When a neutral Zr antisite on the Ni site (ZrNi) in CuNiZr4 [I422, No. 97] (24-atom cell) is calculated with r²SCAN, the mean outward shift of the defect site's first shell of neighbours is 0.117 Å and the largest shift of a host atom is 0.134 Å.
When a neutral As vacancy (VAs) in In2CdSiAs4 [I-42m, No. 121] (32-atom cell) is calculated with r²SCAN, the mean outward shift of the defect site's first shell of neighbours is -0.295 Å and the largest shift of a host atom is 0.756 Å.
We ran r²SCAN on a neutral Zn vacancy (VZn) (next to 4 Te) in Zn2Hg2STe3 [Cm, No. 8] (32-atom cell) and found that its mean outward shift of the defect site's first shell of neighbours is -0.178 Å and its largest shift of a host atom is 0.419 Å.
When a neutral O vacancy (site 6 of 8) in Al2TaNbO8 [Cm] (36-atom cell) is calculated with HSE, the mean outward shift of the defect site's first shell of neighbours is 0.064 Å and the largest shift of a host atom is 0.122 Å.
When a neutral N vacancy (VN) (next to 4 Ti and 2 Zr) in Ti4Zr3HfN4 [Pm, No. 6] (24-atom cell) is calculated with r²SCAN, the mean outward shift of the defect site's first shell of neighbours is 0.055 Å and the largest shift of a host atom is 0.109 Å.
When a neutral La vacancy in Mg2LaZn4 [I4/mmm] (28-atom cell) is calculated with r²SCAN (remark: doubtful: the result may have an error that comes from the set-up or the analysis), the mean outward shift of the defect site's first shell of neighbours is -0.089 Å.
When a neutral Co antisite on the Ni site (CoNi) (site 3 of 3) in Ni5Co4Fe3 [P-4m2, No. 115] (48-atom cell) is calculated with GGA-PBEsol, the mean outward shift of the defect site's first shell of neighbours is -0.002 Å and the largest shift of a host atom is 0.014 Å.
We ran GGA-PBEsol on a neutral Cd vacancy (VCd) in CdGdCsSe3 [Cmcm, No. 63] (36-atom cell) and found that its mean outward shift of the defect site's first shell of neighbours is -0.257 Å and its largest shift of a host atom is 0.326 Å.
When a neutral Nb vacancy (VNb) in FeNb2B2 [P4/mbm, No. 127] (30-atom cell) is calculated with GGA-PBEsol, the mean outward shift of the defect site's first shell of neighbours is -0.050 Å and the largest shift of a host atom is 0.060 Å.
When a neutral Zr vacancy (VZr) in Zr3N [R-3c, No. 167] (32-atom cell) is calculated with r²SCAN, the mean outward shift of the defect site's first shell of neighbours is 0.072 Å and the largest shift of a host atom is 0.138 Å.
When a neutral N vacancy (Vac_N) (next to 3 Nb and 3 V) in V2Nb3N5 [P-6m2, No. 187] (40-atom cell) is calculated with r²SCAN, the mean outward shift of the defect site's first shell of neighbours is 0.032 Å and the largest shift of a host atom is 0.079 Å.
When a neutral Ta antisite on the Ti site (TaTi) in Nb2TaTiC3 [R3m, No. 160] (28-atom cell) is calculated with r²SCAN, the mean outward shift of the defect site's first shell of neighbours is 0.010 Å and the largest shift of a host atom is 0.025 Å.
We ran r²SCAN+D3(BJ) on a neutral Se vacancy (site 6 of 8) in Hf4ZrS2Se8 [P3m1] (45-atom cell) and found that its mean outward shift of the defect site's first shell of neighbours is 0.319 Å and its largest shift of a host atom is 0.343 Å.
When a neutral Mg vacancy (VMg) (site 2 of 3) in MnMg5S6 [C2/m, No. 12] (36-atom cell) is calculated with HSE, the mean outward shift of the defect site's first shell of neighbours is 0.132 Å and the largest shift of a host atom is 0.244 Å.
When a neutral Pd vacancy (VPd) in PdCs2Te2 [Pbam, No. 55] (30-atom cell) is calculated with r²SCAN, the mean outward shift of the defect site's first shell of neighbours is -0.043 Å and the largest shift of a host atom is 0.385 Å.
We ran r²SCAN on a neutral Cu antisite on the Au site (CuAu) in Cu3Au [P63/mmc, No. 194] (24-atom cell) and found that its mean outward shift of the defect site's first shell of neighbours is -0.060 Å and its largest shift of a host atom is 0.065 Å.
When a neutral Ba vacancy (VBa) in BaLiOH [P4/nmm, No. 129] (32-atom cell) is calculated with r²SCAN, the mean outward shift of the defect site's first shell of neighbours is 0.206 Å and the largest shift of a host atom is 0.259 Å.
We ran r²SCAN on a neutral Se antisite on the Sn site (SeSn) in SnIn2YSe4 [P2/m, No. 10] (32-atom cell) (remark: doubtful: the cell's symmetry or starting geometry may have kept it from a lower structure) and found that its mean outward shift of the defect site's first shell of neighbours is 0.011 Å and its largest shift of a host atom is 0.455 Å.
We ran r²SCAN on a neutral Sc vacancy (VSc) (site 2 of 2) in Sc3S4 [I4/mmm, No. 139] (35-atom cell) and found that its mean outward shift of the defect site's first shell of neighbours is 0.057 Å and its largest shift of a host atom is 0.110 Å.
When a neutral Pd vacancy (VPd) (site 2 of 4) in AlPd9Mn2 [P4/mmm, No. 123] (48-atom cell) is calculated with GGA-PBEsol, the mean outward shift of the defect site's first shell of neighbours is -0.048 Å and the largest shift of a host atom is 0.072 Å.
When a neutral In vacancy (VIn) (site 5 of 5) in GaIn5P2As4 [P3m1, No. 156] (48-atom cell) is calculated with r²SCAN, the mean outward shift of the defect site's first shell of neighbours is -0.309 Å and the largest shift of a host atom is 0.354 Å.
When a neutral Ga-on-C antisite in Ti4GaC2 [Cmcm] (42-atom cell) is calculated with r²SCAN, the mean outward shift of the defect site's first shell of neighbours is 0.225 Å and the largest shift of a host atom is 0.341 Å.
We ran r²SCAN on a neutral Si antisite on the Sn site (SiSn) (site 1 of 2) in Sn2Si5Ge7 [P1, No. 1] (28-atom cell) and found that its mean outward shift of the defect site's first shell of neighbours is -0.170 Å and its largest shift of a host atom is 0.175 Å.
When a neutral O vacancy (VO) (next to 3 Mg and 1 Ti) in TiMg4SiO8 [C2/m, No. 12] (28-atom cell) is calculated with r²SCAN, the mean outward shift of the defect site's first shell of neighbours is -0.052 Å and the largest shift of a host atom is 0.201 Å.